{"compound": "(001)-oriented polar orthorhombic Hf0.5Zr0.5O2 (space group Pca2_1) between short-circuited titanium-terminated TiN(111) electrodes", "system": "8 cation planes thick, ordered alloy, at -1% biaxial strain, rock-salt TiN strained to fit the film, abrupt single-domain model, polarization counted from cubic fluorite", "method": "PBEsol on r2SCAN+rVV10 geometries", "remark": "not checked against measurements", "through-thickness electric field in the film (positive along P, negative against it) [MV/cm]": -0.5}
{"compound": "a shorted capacitor of wurtzite GaN (0001) between N-ended ZrN(111) electrodes", "system": "8 cation planes thick, rock-salt ZrN strained to fit the film, abrupt single-domain model", "method": "LDA on r2SCAN+rVV10 geometries", "remark": "not checked against measurements; carriers spilled into the film in r2SCAN+rVV10, so barriers and fields reflect a pinned band edge, not the interface", "through-thickness electric field in the film (positive along P, negative against it) [MV/cm]": 6.1}